compound; symmetry; case; method; remark; result
Sn2SbNbO6; Pmm2; -; LDA; -; electronic density of states near the Fermi level (within about 0.2 eV) 0.244 states/eV per atom
Cr4GeO8; C2/m; -; PBE+U; -; formation energy -2.08 eV/atom
Sn2WZrS4; P-6m2; -; rSCAN; doubtful: it includes the strain energy of another functional's geometry; formation energy -0.86 eV/atom
SnGeS4; P-3m1; +1.12% [11-20]/[0001] shear strain; HSE06@PBE; -; calculated bandgap energy 1.34 eV
L12 Pd3Ti; Pm-3m; -; PBEsol; -; frequency of the lowest Γ-point optical mode (negative values denote imaginary frequencies) 143.5 cm⁻¹
PdYSb; F-43m; lattice parameters set to YNiSb values; SevenNet-l3i5+D3(BJ) (machine-learned potential); -; "aggregate compressional wave velocity VP 4.756 km/s; S-wave velocity of the polycrystalline material 2.272 km/s; ΘD (elastic) 276.9 K"
B4Si; R-3m; -; PBEsol; -; electronic density of states near the Fermi level (within about 0.4 eV) 0.087 states/eV per atom
MgAlSe2I; P2/m; +1.8% shear strain between [001] and [010]; TPSS; -; calculated minimum vertical band gap 1.550 eV